Calculated properties

compound & system & method & remark & result \\
\hline
clean Si(001)-2x1 & reaction NH3(g) → NH2* + H* (dissociative adsorption) at neighbouring atoms of two dimers in one row (bare Si and bare Si), 2.36 nm² cell & r²SCAN+rVV10 & - & zero-point energy correction to the activation energy from the adsorbed state -0.20 eV; change in the transition-state energy on including ZPE, versus separated reactants -0.04 eV; ZPE shift of the initial-state adsorption energy (before reaction) 0.15 eV \\
a-SiO$_{2}$ (4.1 OH/nm²) & etch step (*O)2SiCl2 + HF(g) → (*O)SiCl2F + *OH (HF breaking the Si-O back bond; once the site has reacted with 1 HCl), at the Si that starts bonded to O at 1.60, O at 1.61, Cl at 2.02 and Cl at 2.04 Å, whose 1.61 Å bond breaks, 1.45 nm² cell & r²SCAN+rVV10 & one patch of a glass that a learned potential made; one site of one small amorphous model; the surface is metastable, as it has a lower form & ZPE correction to the activation energy from the adsorbed state -0.08 eV; transition-state ZPVE relative to that of the separated reactants 0.00 eV; zero-point energy term in the adsorption energy of the pre-reaction complex 0.08 eV; ZPE correction to ΔE$_{rxn}$ (product relative to separated reactants) 0.09 eV \\
clean strained Si(001)-(2×1), ε$_{∥}$ = −3.0% & reaction Ge (second layer) + Si (top layer) → Ge (top layer) + Si (second layer) (direct exchange between the top two layers; the two bonded atoms swap places directly, with no adatom or vacancy to help), 2.22 nm² cell & r²SCAN+rVV10 & a bare dimer is flat rather than buckled in some state & ZPE correction to E$_{a}$ -0.05 eV; zero-point vibrational energy (ZPVE) correction to the reaction energy 0.00 eV \\
hydrogen-terminated germanium (111) with one Ge-H bond per top-layer atom & etch step (*Ge)3GeH + HCl(g) → (*Ge)3GeCl + H2(g) (HCl replacing H), 1.25 nm² cell & r²SCAN+rVV10 & - & ZPE correction to the activation energy from the adsorbed state -0.04 eV; transition-state ZPVE relative to that of the separated reactants -0.02 eV; zero-point energy term in the adsorption energy of the pre-reaction complex 0.02 eV; zero-point energy correction to the reaction energy from separated reactants to separated products -0.08 eV \\